Calculated properties

Y4ZrN5 [I4/m]; r²SCAN; London penetration depth without defects in r2SCAN, with any correction for spin-orbit coupling: 57 nm; coherence length without defects in r2SCAN, with any correction for spin-orbit coupling: 3915 nm; product of λ and the phonons' mean square energy in r2SCAN, with any correction for spin-orbit coupling: 612 meV²; logarithmic mean energy of the phonons that couple in r2SCAN, with any correction for spin-orbit coupling: 33.4 meV